According to HSE06, a Rb₃TaSe₂Po₂(110) slab (Fmm2) (21.2 Å film) has an EA of 3.00 eV. According to PBEsol, P incorporated on the S sublattice (next to 1 Hf and 2 Sn) in a sheet of HfSnS₄ (6.25% P) (remark: doubtful) has an EA of 5.85 eV. At the PBEsol level, a RbAuBr₄(001) slab (P2₁/c) (13.1 Å film) shows an EA of 5.20 eV. According to PBEsol, the (100) surface of AgCd2GaSe4 (I-42m) (12.0 Å film) has an EA of 4.95 eV.